First-principles data

crystal & symmetry & system & functional & remark & result \\
\hline
InGa$_{5}$P$_{5}$As & Cm, #8 & phosphorus-site selenium (SeP) (site 5 of 5), 1 in every 15 substituted & r²SCAN & - & unit cell dimension a 13.33 Å; cell parameter along the b axis 3.910 Å; lattice parameter c 11.21 Å; mean dopant–neighbour distance over the 4 closest atoms 2.589 Å; change in average atomic volume 0.873 % \\
PtPd9Au2 & P4/mmm & In substituting for Pd (site 2 of 4), 1 in 18 & HSE & doubtful: the cells may differ in a second way, such as a distortion that only some of them made, so their differences needn't come from the stated change & near-Fermi-level density of states (DOS, window half-width ≈ 0.4 eV) 0.811 states/eV per atom \\
AgF$_{2}$ & I4/mcm, #140 & (101)-oriented surface, 3.7 Å slab & r²SCAN & - & specific surface energy 0.34 J m-2 \\
TaV2W3 & P4/mmm & neutral V vacancy, 24-atom cell, from the pure elements & PET-OMAD-S (machine-learned potential) & - & formation enthalpy 4.08 eV \\